Calculated properties

hexagonal WSi2 (space group P6222), +1% biaxial strain in the (11-20) plane by DFT (r2SCAN) -> lowest ω_opt(Γ) (< 0 if imaginary) 154.7 1/cm
beta-silicon nitride, at a pressure of 10 GPa by DFT (r2SCAN) -> lowest ω_opt(Γ) (< 0 if imaginary) 177.9 1/cm
titanium monosilicide (space group Cmmm) by PET-OMat-S (machine-learned potential) -> lowest ω_opt(Γ) (< 0 if imaginary) 145.6 1/cm
Nb1 S2 Se2 W1 (space group P3m1) by GFN1-xTB (tight binding) -> lowest ω_opt(Γ) (< 0 if imaginary) 15.05 1/cm